DFT results

Task: estimate the optB86b-vdW result for La2Bi2In2O [I4/mmm].
Answer: formation energy -0.74 eV atom⁻¹

Q: What does PET-OMat-S (machine-learned potential) give for TiRh4Al5 [P4/mmm] (-1.5% biaxial strain in the (001) plane)?
A: The V/N is 13.9 Å³ per atom.